r2SCAN+rVV10 predicts that the reaction SiHCl3(g) → SiCl3* + H* (dissociative adsorption) at two neighbouring top atoms (bare Si and bare Si) on otherwise H-covered 4H-SiC(0001) (0.98 nm² cell) has a length of the newly formed Si-Si bond in the product of 2.51 Å and a length of the newly formed H-Si bond in the product of 1.48 Å.

r2SCAN+rVV10 gives the reaction Si2H6(g) → Si2H5* + H* (dissociative adsorption) at the two atoms of one dimer (bare Si and bare Si) on clean Si0.75Ge0.25(001)-2×1 (2.41 nm² cell) (remark: one random arrangement of the alloy) a length of the newly formed Si-Si bond in the product of 2.34 Å and a length of the newly formed H-Si bond in the product of 1.49 Å.

r2SCAN+rVV10 predicts that the reaction Si3H8(g) → SiH(SiH3)2* + H* (dissociative adsorption) at two neighbouring rebonded atoms at a step's foot (bare Si and bare Si) on clean Si(001)-(2×1) with rebonded SB steps (slab model with a 4.73 nm² lateral cell) (remark: a structure isn't fully relaxed; other bonds change too; the steps were kept buckled, though a level form with spins is lower in some methods) has a length of the newly formed Si-Si bond in the product of 2.34 Å and a length of the newly formed H-Si bond in the product of 1.49 Å.

r2SCAN+rVV10 gives the reaction SiH3CH3(g) → SiH2CH3* + H* (dissociative adsorption) at the two atoms of one dimer (bare Si and bare Si) on clean (2×1)-reconstructed Si₀.₅Ge₀.₅(001) under −2.0% epitaxial strain, matched to Si (slab model with a 2.36 nm² lateral cell) (remark: one random arrangement of the alloy) a length of the newly formed Si-Si bond in the product of 2.34 Å and a length of the newly formed H-Si bond in the product of 1.49 Å.